ScSb3Ga4O12 (P2)
functional: MACE-MPA-0+D3(BJ) (machine-learned potential)
remark: doubtful: the cell and its end members may not have kept one structure
energy of mixing from ScGaO3 and SbGaO3 in the Pcca structure: 17.68 meV/atom